Simulation summary

When the recoil ejection of SiH from the surface of H-terminated Si₀.₅Ge₀.₅(100)-(2×1), one H per dimer atom, with added O at 1.6 nm⁻² (collective outward-normal kick to SiH, 2 Si-Ge and 1 Si-O surface bonds, Si 1.36 Å below the highest atom, 1.22 nm² cell, 0 K) is calculated with HSE06 on r²SCAN geometries (remark: not checked against measurements), the frozen-atom removal energy (to take neutral SiH far away with every atom frozen) is 8.33 eV.
We ran r²SCAN+rVV10 on r²SCAN geometries on the recoil ejection of F from the surface of initially bare Mo(110), then modified (added F: 4.8 per nm²) (kick along the outward normal to the F atom, which has 3 F-Mo bonds to the surface and is outermost, 0.84 nm² cell at 0 K) (remark: the same calculation in r2SCAN missed its lab check on differences between elements' cohesive energies) and found that its frozen-atom removal energy (to take neutral F far away with every atom frozen) is 5.39 eV.
When the recoil ejection of SiF3 from the surface of HF-modified H-Si(110) (originally one H on each top Si, 3.2 HF/nm² added) (surface-normal impulse toward the vacuum on all of SiF₃, linked to the slab by 1 Si–Si bond, its Si located 0.97 Å below the uppermost atom, 1.25 nm² cell at 0 K) is calculated with RPBE on r²SCAN geometries (remark: the same calculation in r2SCAN missed its lab check on differences between elements' cohesive energies), the frozen-atom removal energy (to take neutral SiF3 far away with every atom frozen) is 2.82 eV.
When the recoil ejection of MgF from the surface of initially bare MgO(100), then modified (O replaced by 2 F: 2.8 per nm²) (kick along the outward normal to the group MgF as a whole with ligands that it shared with its neighbours, which has 3 Mg-F and 1 F-Mg bonds to the surface and whose Mg is outermost, 1.41 nm² cell at 0 K) is calculated with PBEsol on r²SCAN geometries (remark: not checked against measurements), the frozen-atom removal energy (to take neutral MgF far away with every atom frozen) is 10.33 eV.
When the recoil ejection of H from the surface of α-cristobalite SiO₂(101) with a single-silanol density of 4.9 nm⁻², plus 3.7 HCl/nm² (kick along the outward normal to the H atom and not to its ligands, which has 1 H-Cl bond to the surface or its ligands and lies 0.40 Å below the highest atom, 1.63 nm² cell at 0 K) is calculated with r²SCAN+rVV10 on r²SCAN geometries (remark: not checked against measurements), the frozen-atom removal energy (to take neutral H far away with every atom frozen) is 4.42 eV.
We ran r²SCAN+rVV10 on r²SCAN geometries on the recoil ejection of CuCl from the surface of Cl-modified Cu(100) (7.9 Cl nm⁻² added to the bare surface) (whole-group outward normal kick of CuCl (shared ligands counted), surface bonds 8 Cu-Cu + 1 Cu-Cl + 3 Cl-Cu, Cu depth 1.66 Å below the highest atom, 1.01 nm² cell at 0 K) (remark: the same calculation in r2SCAN missed its lab check on differences between elements' cohesive energies) and found that its frozen-atom removal energy (to take neutral CuCl far away with every atom frozen) is 5.05 eV.
When the recoil ejection of HfF from the surface of HF-modified monoclinic HfO₂(-111) (0.8 HF/nm², starting from the bare surface) (HfF kicked as a unit along the outward surface normal, shared ligands included, bound by 6 Hf-O and 1 F-Hf bonds, Hf 1.71 Å below the topmost atom, 1.31 nm² supercell, T = 0 K) is calculated with r²SCAN+rVV10 on r²SCAN geometries (remark: not checked against measurements), the frozen-atom removal energy (to take neutral HfF far away with every atom frozen) is 22.97 eV.